First-principles data

- gaseous SiH3(CH2SiMe3)⁺, doublet, cation of: (trimethylsilylmethyl)silane: ωB97X-D3(BJ) max. Hirshfeld spin on one terminal H atom at the central Si 0.07, Hirshfeld spin population on the trimethylsilylmethyl ligand 0.83
- gaseous SiH3(SH)⁻, doublet, anion of: (sulfanyl)silane: ωB97X-D3(BJ) (remark: the ion is at best metastable) max. Hirshfeld spin on one terminal H atom at the central Si 0.12, Hirshfeld spin population on the sulfanyl ligand 0.28
- gaseous SiH3(OH)⁺, doublet, cation of: silanol: ωB97X-D3(BJ) max. Hirshfeld spin on one terminal H atom at the central Si 0.29, integrated spin density on the OH ligand (Hirshfeld partitioning) 0.10